Computed values

We ran PBEsol on HSE06 geometries on Sn on Si's site next to Zn on Si's site in diamond cubic Si [Fd-3m] (charge -1, spin 1/2, about C3v symmetry, nucleus: Si with 4 Si at 2.35 to 2.36 Å, 5.99 Å from the atom with the most spin, mean of 3 alike) and found that its net spin on the atom (in its Voronoi cell) is 0.013 electrons.